Computed values

Formula, Case, Method, Remark, Core-level Ga 2p binding-energy shift (relative to its element's mean in the defect-free film) [eV]
a-InGaZnO4 obtained at a quenching rate of 270 K ps⁻¹, "Ga atom (neighbours O at 1.82, 1.86, 1.88 and 1.90 Å; nearest metal Zn at 3.09 Å), sample 8, generated by quenching, no defect introduced", r2SCAN ΔSCF, not checked against measurements; a learned potential made the glass, 0.07